1. CaAl2As2 (P63/mmc), temperature: 300, grain: 50: Boltzmann equation in r2SCAN+rVV10 r2SCAN BTE lattice thermal conductivity at room temperature, averaged over x, y and z 12.24 W/(m·K), smallest principal value of the lattice thermal conductivity tensor at room temperature from the Boltzmann transport equation with r²SCAN 9.86 W/(m·K), max-to-min anisotropy ratio of the phonon thermal conductivity at room temperature from r²SCAN BTE calculations 1.36, average relative linewidth ⟨Γ/ω⟩ at room temperature from the r2SCAN phonon Boltzmann equation 0.7 %, relative coherence contribution to the lattice thermal conductivity at room temperature (BTE, r2SCAN) 1 %, κ_ph at room temperature including boundary scattering in 50 nm grains (r2SCAN with a dispersion correction) 6.0 W/(m·K)
2. YInTe3 (P3m1), temperature: 300: Boltzmann equation in r2SCAN+rVV10 r2SCAN BTE lattice thermal conductivity at room temperature, averaged over x, y and z 3.36 W/(m·K), smallest principal value of the lattice thermal conductivity tensor at room temperature from the Boltzmann transport equation with r²SCAN 1.06 W/(m·K), relative coherence contribution to the lattice thermal conductivity at room temperature (BTE, r2SCAN) 1 %
3. Li2MgPdO3 (Pmmm), temperature: 300: Boltzmann equation in r2SCAN r2SCAN BTE lattice thermal conductivity at room temperature, averaged over x, y and z 12.03 W/(m·K), r2SCAN average phonon linewidth-to-frequency ratio at room temperature 1.9 %, relative coherence contribution to the lattice thermal conductivity at room temperature (BTE, r2SCAN) 4 %
4. CsAgHg3O4 (P-42m), temperature: 300: Boltzmann equation in r2SCAN r2SCAN BTE lattice thermal conductivity at room temperature, averaged over x, y and z 0.45 W/(m·K)